Calculated properties

[MACE-MPA-0 (machine-learned potential)] Cs2NaMnH6 (P-3m1): volume = 18.8 Å³/atom
[DFT (PBEsol)] Zn2Hg2S3Se (Pm): volume = 22.7 Å³/atom